{"formula": "Y3Rh2Si3", "sg": "Cmcm", "case": "dilute P solute", "xc": "r2SCAN meta-GGA", "remark": "it replaces Si", "dissolution energy at saturation [eV]": 0.70, "volume change [Å³ per solute atom]": -3.1}
{"formula": "Ti₅Al₂C₃ MAX phase", "case": "isolated Cu solute atom", "xc": "r2SCAN meta-GGA", "remark": "it replaces Al", "dissolution energy at saturation [eV]": 1.04, "volume change [Å³ per solute atom]": -1.9}
{"formula": "rutile-type RuO₂", "case": "isolated Sb solute atom", "xc": "r2SCAN meta-GGA", "remark": "it replaces Ru", "dissolution energy at saturation [eV]": -0.18, "volume change [Å³ per solute atom]": 4.8}
{"formula": "NiCu₇", "sg": "No. 225", "case": "isolated Si solute atom", "xc": "r2SCAN meta-GGA", "remark": "it replaces Cu", "dissolution energy at saturation [eV]": 0.99, "volume change [Å³ per solute atom]": 0.2}
{"formula": "HfTe₅", "sg": "No. 63", "case": "isolated As solute atom", "xc": "r2SCAN+rVV10", "remark": "it replaces Te", "dissolution energy at saturation [eV]": 0.26, "volume change [Å³ per solute atom]": -10.2}
{"formula": "orthorhombic NiGe", "case": "isolated Ta solute atom", "xc": "r2SCAN meta-GGA", "remark": "it replaces Ni", "dissolution energy at saturation [eV]": 1.87, "volume change [Å³ per solute atom]": 11.1}
{"formula": "NbN", "sg": "No. 225", "case": "dilute La_Nb defect", "xc": "r2SCAN meta-GGA", "dissolution energy at saturation [eV]": 0.45, "volume change [Å³ per solute atom]": 18.0}
{"formula": "Tm₆Cu₁₆Al₇", "sg": "No. 225", "case": "isolated Se solute atom", "xc": "r2SCAN meta-GGA", "remark": "it replaces Al", "dissolution energy at saturation [eV]": 2.21, "volume change [Å³ per solute atom]": 1.9}
{"formula": "FePd2Se2", "sg": "Ibam", "case": "dilute Mn solute", "xc": "r2SCAN meta-GGA", "remark": "it replaces Pd", "dissolution energy at saturation [eV]": 0.44, "volume change [Å³ per solute atom]": 3.1, "magnetic moment m of the solute [μB]": 4.0}
{"formula": "AlB2-type YSi₂", "case": "isolated Ba solute atom", "xc": "r2SCAN meta-GGA", "remark": "it replaces Y", "dissolution energy at saturation [eV]": 0.89, "volume change [Å³ per solute atom]": 16.1}
{"formula": "Ni₃N", "sg": "No. 182", "case": "isolated Al solute atom", "xc": "r2SCAN meta-GGA", "remark": "it replaces Ni", "dissolution energy at saturation [eV]": 2.38, "volume change [Å³ per solute atom]": 2.6}
{"formula": "L10 NiPt", "case": "isolated Y solute atom", "xc": "r2SCAN meta-GGA", "remark": "it replaces Ni", "dissolution energy at saturation [eV]": 2.02, "volume change [Å³ per solute atom]": 14.5}